Calculated properties

r2SCAN+rVV10 run on OSG network (SiCOH) of composition Si30C10O55H30 with a third as many CH3 groups as silicon atoms, reaction Si-O + NH3 → Si-NH2 + H-O of one molecule with one Si-O bond, pre-reaction complex at one 1.63 Å bond chosen for a low-energy transition state, attacked Si bonded to 4 O, leaving O bonded to 2 Si, Si–O–Si angle 126° (remark: the glass is a bond-switching model) finished: Bader charge of the attacked Si = 3.26 e, Bader charge of the leaving O = -1.63 e, Bader charge of the molecule's N = -1.20 e, Bader charge of the transferred H = 0.42 e
r2SCAN+rVV10 run on amorphous-phase Hf2Si2O5N2, reaction Si-N + H2O → Si-OH + H-N of one molecule with one Si-N bond, at one 1.69 Å bond picked as typical, with the attacked Si bonded to 2 O and 2 N, and the leaving N to 3 Si at angles of 120° and 151° to the bond, before the molecule comes (remark: a learned potential made the glass) finished: Bader charge of the attacked Si = 3.16 e, Bader charge of the leaving N = -2.32 e
r2SCAN+rVV10 run on hydrogen-free a-SiOC containing 9 at.% carbon (Si42C10O64 cell), reaction Si-C + H2 → Si-H + H-C of one molecule with one Si-C bond, at one 2.05 Å bond picked for a low transition state, with the attacked Si bonded to 2 O and 2 C, and the leaving C to 4 Si at angles of 100°, 101° and 113° to the bond, with the molecule beside it, before it reacts (remark: the glass is a bond-switching model) finished: Bader charge of the attacked Si = 2.95 e, Bader charge of the leaving C = -2.66 e, Bader charge of the molecule's attacking H = 0.01 e, Bader charge of the transferred H = 0.00 e
r2SCAN+rVV10 run on hydrogenated amorphous silicon-carbon alloy (a-SiC:H) with 42 at.% H (model composition Si40C44H60), reaction Si-H + H2O → Si-OH + H2 of one molecule with one Si-H bond, at one 1.48 Å bond picked as typical, with the attacked Si bonded to H at 1.48, C at 1.85, C at 1.87 and C at 1.89 Å, and the leaving H to 1 Si, with the molecule beside it, before it reacts (remark: the glass is a bond-switching model) finished: Bader charge of the attacked Si = 2.75 e, Bader charge of the leaving H = -0.66 e, Bader charge of the molecule's O = -1.25 e, Bader charge of the transferred H = 0.62 e